Simulation summary

| Formula | Symmetry | System | Theory | Remark | Result |
|---|---|---|---|---|---|
| NaReF6(110) surface | Fm-3m, cubic | 8.9 Å film | r2SCAN+D3(BJ)-ATM | - | electron affinity χ 5.93 eV |
| celestine (SrSO4) | - | (001) surface, 6.9 Å film | HSE06 | - | ionization potential (IP) 8.31 eV |
| Pd2NiAu3Sn6(110) surface | C2/m, monoclinic | 12.1 Å film | MACE-MPA-0 (machine-learned potential) | - | surface energy σ 0.71 J/m² |
| CsLiZrF6 | P312 | (11-20) surface, 5.5 Å film | BEEF-vdW | - | electron affinity χ 2.70 eV |
| L21 ZrCo2Al | - | Hf_Zr defect, 1 in 8 | vdW-DF-C09 | doubtful: the smearing may have much effect on the result | near-Fermi-level density of states (DOS, window half-width ≈ 0.4 eV) 0.713 states/eV per atom; near-E_F spin polarization 14.65 %; net spin magnetic moment per cell 5.15 Bohr magnetons; largest local magnetic moment (spin contribution) 0.348 Bohr magnetons |
| Ag2GaSnSe4 | I-4, tetragonal | neutral V_Ag defect (site 2 of 2), 40-atom cell, from the pure elements | HSE06 | doubtful: it includes the strain energy of another functional's geometry | defect formation energy -0.33 eV |
| NaMg7C12 | P-1 | far pair | optB86b-vdW | doubtful: the cells may be in different spin or electronic states, so their differences needn't come from the stated change | calculated width of the largest electronic gap close to E_F 1.519 eV |
| Sr2ZnPAs | Cmc21, orthorhombic | - | HISS | - | calculated direct band gap 1.540 eV |